Calculated properties

Compound & Case & Method & Result \\
\hline
the second transition state in the aqueous cleavage of the Si-O bond of SiF3-OSi(NH2)3 (a cluster model of silicon oxynitride) by HF with H3O⁺ & 3 further explicit waters, etchant at 1 mol/L, its parts already together, associative path; at this point: Si-O forms & B3LYP-D4/C-PCM & r(Si–O_leaving) 1.678 Å; unsigned wavenumber of the imaginary mode 76 1/cm; Si···O distance for the bond being formed 3.071 Å; angle between the forming bond and the leaving-group bond 73 ° \\
second intermediate in the aqueous cleavage of the Si-O bond of Si(OSi(OH)3)(OH)2-OSi(OH)3 (a cluster model of SiO2) by HF with H3O⁺ & 3 further explicit waters, etchant at 1 mol/L, its parts already together, associative path; at this point: adduct & B3LYP-D4/C-PCM & r(Si–O_leaving) 1.666 Å; new-bond length d(Si–F) 1.796 Å; angle subtended at the central atom by the added group and the leaving group 88 ° \\
first saddle point along the Si–O bond-breaking path for Si(OH)₃-OSiF₃ (SiO₂ cluster model) + F⁻ in water & 3 further explicit waters, etchant at 1 mol/L, associative path; at this point: Si-F forms & B3LYP-D4/C-PCM & r(Si–O_leaving) 1.685 Å; unsigned wavenumber of the imaginary mode 140 1/cm; Si···F distance for the bond being formed 2.356 Å; angle between the forming bond and the leaving-group bond 174 ° \\
first transition state of Si-O bond breaking in the wet etching of SiO₂ by aqueous NH₂O⁻ (cluster model Si(OSiH₃)₃-OH) & 3 further explicit waters, etchant at 1 mol/L, associative path; at this point: Si-O forms & B3LYP-D4/C-PCM & r(Si–O_leaving) 1.630 Å; unsigned wavenumber of the imaginary mode 154 1/cm; Si···O distance for the bond being formed 2.421 Å; angle between the forming bond and the leaving-group bond 80 ° \\